{"compound": "Hg5Se3Te2", "space_group": "Imm2", "method": "r2SCAN", "formation energy per atom [eV per atom]": -0.22}
{"compound": "Al3B5N5P3", "space_group": "Cm", "system": "2D sheet, 2-layer slab", "method": "rVV10", "electron band mass [m₀]": 0.68}
{"compound": "ZnTa2O6 (100)", "space_group": "Imm2", "system": "8.4 Å thick", "method": "HSE06", "E_vac − E_CBM [eV]": 3.05}
{"compound": "BaRh2SnAs", "space_group": "I4mm", "system": "Zn at the As position, 1/5 substitution", "method": "r²SCAN+SOC", "density of states within about 0.4 eV of the Fermi energy [states/eV per atom]": 0.405}